DFT-HSE06 run on Ba16LaAg8Sc7O32 (I4/mmm) finished: calculated band gap = 3.14 eV
DFT-r2SCAN run on Be2Sn2AsP3 (C2, monoclinic) finished: calculated band gap = 1.07 eV
DFT-r2SCAN run on YMn2C2 (P-3m1) finished: calculated band gap = 0.00 eV
HSEsol run on Al2SnO4 (Ama2, orthorhombic) finished: calculated band gap = 4.60 eV